First-principles data

I transfer from adsorbed SiI₃OC(CH₃)(CHC(CH₃)(O)) to the Si-terminated IrSi(011) surface (lattice constants b < a < c) to give SiI₂OC(CH₃)(CHC(CH₃)(O))* and I* by harmonic transition-state theory on RPBE//rev-vdW-DF2 (remark: a lower, chelated state may have been missed; the barrier may be too low, as DFT didn't follow the whole path) → lg(k_fwd/s⁻¹) at 200 °C 9.5, lg(k_fwd/s⁻¹) at 300 °C 10.1, lg(k_fwd/s⁻¹) at 400 °C 10.6
bixbyite diindium trioxide, Er atom occupying an In lattice site, on the 24d site with 6 O neighbours at a mean 2.19 Å by DFT (r2SCAN) (remark: this charge state isn't settled) → d_min(Er–O), q = +2 2.18 Å, off-centre displacement of the Er atom at charge +2 0.20 Å
the reaction CH2OH* → CHOH* + H* on Co/Si-terminated CoSi2(110) by r2SCAN+rVV10//rev-vdW-DF2 (remark: the same calculation in rev-vdW-DF2 missed its lab check) → forward activation barrier from the adsorbed reactant 0.67 eV
amorphous Al2O3 with 7.2 OH per nm², reaction C6H5S* + H2 → PhSH + H* at a full inhibitor layer of benzenethiol (bound by PhSH + OH* → C6H5S* + H2O; 2.7 per nm²), 1.11 nm² cell by optB88-vdW//r2SCAN+rVV10 (remark: r2SCAN+rVV10 missed its lab check on layers' densities and losses; a higher saddle may lie on the way; includes a surface proton's move; one patch of a glass that a learned potential made; other bonds change too; the reference surface relaxed to a lower form; the slab has a lower form) → barrier height measured from the adsorbed state 1.43 eV
a-InGaZnO (In:Ga:Zn = 1:1:2) with one O atom replaced by F, at an O site originally bonded to Ga at 1.82 Å, Zn at 1.96 Å, Zn at 1.97 Å by HSE06 (relaxed in HSE06) (remark: a learned potential made the glass; not checked against measurements; one site in one model) → (+1/−1) level's depth below the conduction band minimum -0.94 eV
monoclinic HfO₂, Ti–C complex (Ti_Hf–C_O), in its lowest form at each charge by DD-r2SCAN (remark: not checked against measurements) → relaxation volume in charge state +4 with the Fermi level at the valence band maximum 3.1 Å³, relaxation volume at charge +4, Fermi level at the bottom of the conduction band 8.1 Å³, sensitivity of the defect formation energy to biaxial tensile strain in the (001) plane, charge state +4, electron chemical potential at the VBM 77 meV/%, slope of defect formation energy vs. tensile strain, uniaxial stress along [100], charge +4, Fermi level at the valence band edge 42 meV/%
near-interface Si dangling bond (three Si–C back bonds) in Al₂O₃/4H-SiC(0001) after F addition, 0.9 Å into the 4H-SiC from interface 1, the Si face, (0001), of 4H-SiC against Al2O3 by DFT (r2SCAN) (remark: one site in one model; the site was built around H, so may be tight; a lower structure may be missing; includes a wider rearrangement of the stack; not checked against measurements) → binding energy (positive if bound) relative to interstitial F 4.8 Å into the 4H-SiC (Fermi level at mid-gap of 4H-SiC) 6.44 eV, binding energy (positive if bound) relative to interstitial F 4.8 Å into the 4H-SiC (Fermi level at the CBM of 4H-SiC) 4.67 eV
IrAl (No. 221), unsupported (111) film with a thickness of 1.82 nm, made, 21 atomic layers, both faces Al-terminated, 300 K, current along [10-1] by PBEsol on rescaled r2SCAN geometries (remark: not checked against measurements) → width-normalized ballistic conductance at ΔE_F = -0.2 eV 11.5 G₀/nm, width-normalized ballistic conductance at ΔE_F = -0.1 eV 9.81 G₀/nm, width-normalized ballistic conductance at ΔE_F = +0.1 eV 7.68 G₀/nm, width-normalized ballistic conductance at ΔE_F = +0.2 eV 6.74 G₀/nm
CH₂CHCH on Si-terminated TaSi₂(101̄2) by optB88-vdW//rev-vdW-DF2 (remark: the same calculation in rev-vdW-DF2 missed its lab check) → formation energy relative to CH₄(g) and H₂(g) 2.44 eV
a-In-Zn-O (cation ratio In:Zn = 1:1), In atom (neighbours O at 2.06, 2.16, 2.27 and 2.36 Å; H at 1.83 and 2.04 Å; nearest metal Zn at 3.38 Å; 1.83 Å from the defect) at an O vacancy holding two H (charge 0; as two H on metals; the missing O was bonded to 4 In; nearest metals In at 2.1 Å, In at 2.1 Å, In at 2.3 Å, In at 2.5 Å and In at 3.5 Å) by LAK ΔSCF on r2SCAN geometries (remark: not checked against measurements; a learned potential made the glass; includes a lasting rearrangement of the glass) → ΔE_B(In 3d) with respect to the pristine-film In average -0.03 eV
bare W(110), reaction [C2H5S]* + HfCl4 → Cl* + [C2H5S]HfCl3 at a full inhibitor layer of diethyl disulfide (bound by Et2S2 → 2 C2H5S*; 2.7 per nm²), 1.48 nm² cell, gas at 10 Pa by transition-state theory on r2SCAN+rVV10 (remark: not checked against measurements; with estimated vibrations) → Arrhenius-form activation energy for release of the gaseous product from the surface at 250 °C 1.30 eV, log10(ν_des / s⁻¹) of the gaseous product at 250 °C 19.6, decadic logarithm of the rate constant for release of the gaseous product from the surface in s⁻¹ at 250 °C 7.1
β-Si₃N₄(0001) surface with 6.0 NH₂ groups and 6.0 NH groups per nm², etch step (*N)SnF3 + H2O(g) → *NH + SnF3(OH)(g) (H2O breaking the last Sn-N back bond; once the site has reacted with 2 HF; Sn in place of the reacting Si atom; the site also has a dative bond to *NH; the site also has a dative bond to *NH2), 1.50 nm² cell by transition-state theory on r2SCAN+rVV10 (remark: this method missed its lab check on barriers; the products lie above the transition state) → log10 of the reaction rate per free site in s⁻¹ from the gas phase at 1 Torr and 25 °C -10.6, log10 of the reaction rate per free site in s⁻¹ from the gas phase at 1 Torr and 250 °C -5.2, log10 of the reaction rate per free site in s⁻¹ from the gas phase at 1 Torr and 600 °C -2.2, log10 k (k in s⁻¹, reaction from the adsorbed state, 25 °C) -8.9, log10 k (k in s⁻¹, reaction from the adsorbed state, 250 °C) 0.1, log10 k (k in s⁻¹, reaction from the adsorbed state, 600 °C) 4.9
pseudomorphic Re on Zr(0001) by r2SCAN+rVV10 (remark: this method missed its lab check on wetting; the slab's magnetism may be an artefact) → differential formation energy per atom of monolayer 1, unstrained bulk metal reference (wetting if negative) 1.50 eV, layer-resolved formation energy per atom, ML 2, relative to unstrained bulk metal 0.76 eV, layer-resolved formation energy per atom, ML 3, relative to unstrained bulk metal 1.00 eV, change in surface energy on adding the first monolayer, relative to the bulk metal 2.65 J m-2, first-layer binding energy per atom with respect to isolated gas-phase atoms (positive if bound) 6.46 eV, ΔE_bury per atom (first ML beneath one substrate layer) -1.15 eV
gas-phase reaction SnF4(AsH3) → SnF4 + AsH3 by ωB97M-V//PBE0-D3(BJ) (remark: not checked against measurements) → bond dissociation enthalpy at 298 K 39.7 kJ mol⁻¹, reaction Gibbs energy, Δ_rG, at T = 298 K and p = 1 bar 1 kJ mol⁻¹, reaction Gibbs energy, Δ_rG, at T = 500 K and p = 1 bar -27 kJ mol⁻¹, reaction Gibbs energy, Δ_rG, at T = 700 K and p = 1 bar -54 kJ mol⁻¹
wz-AlN:Ca,Si with 25% Ca and 25% Si as percentages of all cation sites, stress-free, one quasi-random Al24Ca12Si12N48 cell, uniform polarization reversal through the layered hexagonal structure by r2SCAN+rVV10 (remark: this method missed its lab check; real films switch at far lower fields) → intrinsic coercive field for forward switching, from the steepest slope of the energy path 48.8 MV/cm, homogeneous-switching coercive field from the path's steepest slope, backward 38.3 MV/cm
gaseous AlMe(NHMe), name: methyl(methylamido)aluminium by r2SCAN-D4//ωB97X-D3(BJ) (remark: not checked against measurements) → vertical ionization energy 7.28 eV, adiabatic ionisation energy 6.45 eV, vertical electron affinity (VEA) 0.47 eV, adiabatic EA 0.82 eV, vertical detachment energy of the anion 1.05 eV
tetragonal (P42/nmc) HfO₂ co-doped with La on 12.5% and Ti on 6.25% of the cation sites, with compensating vacancies on 3.12% of the O sites, stress-free, one quasi-random Hf26La4Ti2O62 cell by r2SCAN+rVV10 (remark: the tetragonal cell is distorted, and is tetragonal only on average) → theoretical density 9.563 g/cm^3, effective frequency of the polar lattice vibrations 244 1/cm
LiIr (No. 187), r2SCAN structure by r2SCAN + SOC + Boltzmann transport with a constant mean free path (remark: not checked against measurements) → orbital contribution to the transverse MR ratio (3-axis avg., B·λ = 100 T·nm) 0.72 %, orbital contribution to the transverse MR ratio (3-axis avg., B·λ = 1000 T·nm) 30 %, three-axis-averaged longitudinal orbital magnetoresistance at Bλ = 100 T·nm 0.49 %, three-axis-averaged longitudinal orbital magnetoresistance at Bλ = 1000 T·nm 6.9 %
TiN(001)/P4mm-PbTiO₃(001)/TiN(001) capacitor under short-circuit boundary conditions, 16 cation planes thick, ending in TiO2 below and PbO above, rock-salt TiN strained to fit the film, abrupt single-domain model, polarized away from the top interface, at the interface that the polarization points away from by r2SCAN+rVV10 (remark: not checked against measurements; the electrode is strained by up to 8.1%) → interlayer spacing between the last cation layer of the film and the first electrode layer 2.94 Å, intralayer buckling of the electrode's 1st layer 0.90 Å, Bader charge summed over the near half of the electrode, per interface area 3.21 e/nm², mean Bader charge q_Bader of the film's outermost O -1.21 e, greatest out-of-plane protrusion of the film's O atoms past its interfacial cation layer 0.61 Å
yttrium-substituted ZrO₂ in the ferroelectric o-phase (Pca21) with a cation doping level of 6.25%, a compensating vacancy concentration of 1.56% of O sites and sequential dopant filling of adjacent (001) cation layers, stress-free, Zr30Y2O63 cell, single domain, axis 1 the long one and 3 along the polarization as counted from fluorite by DFT (PBEsol) (remark: not checked against measurements) → elastic modulus C44 69 GPa, elastic modulus C55 67 GPa, elastic modulus C66 99 GPa
vacancy-compensated Be-doped wurtzite GaN (Be on 18.8% of cation sites, vacancies on 6.25% of N sites), stress-free, one quasi-random Ga39Be9N45 cell, uniform polarization reversal through the layered hexagonal structure by r2SCAN+rVV10 (remark: this method missed its lab check; real films switch at far lower fields) → intrinsic coercive field for forward switching, from the steepest slope of the energy path 47.7 MV/cm, homogeneous-switching coercive field from the path's steepest slope, backward 43.2 MV/cm
180° domain wall on (110) in polar orthorhombic (Pca21) Hf₀.₇₅Zr₀.₂₅O₂, with the tetragonal pattern kept and the polar layers shifted by half a cell, cations ordered with one Zr in each 12-atom cell by HSE06 on r2SCAN+rVV10 geometries (remark: not checked against measurements) → calculated VBM–CBM gap (of a single domain, on the supercell's k-mesh) 5.83 eV, calculated VBM–CBM gap (with the walls, on the supercell's k-mesh) 5.72 eV, valence band maximum referenced to the monodomain VBM 0.10 eV, conduction band edge relative to a single domain's -0.01 eV
bare (0001)-oriented Ru, band of the Mo-Cl stretch of Cl bonded to Mo (mixed with the Ru-O stretch of O bonded to Mo and Ru; one mode per cell) at the reacting site after the step MoO2Cl2 → MoO2Cl* + Cl*, 1.0 nm² cell by rev-vdW-DF2 (remark: the product may have lower forms) → average length of the stretching bonds 2.269 Å
monoclinic P21/c ZrO₂ with 3.12% cation-site Ba doping and 1.56% of O sites vacant for charge compensation, clamped to the polar phase's (001) plane at +1% biaxial strain, in its own lowest orientation, one quasi-random Zr31BaO63 cell by r2SCAN+rVV10 (remark: not checked against measurements) → relative energy with respect to the ferroelectric Pca2_1 film -20.7 meV per formula unit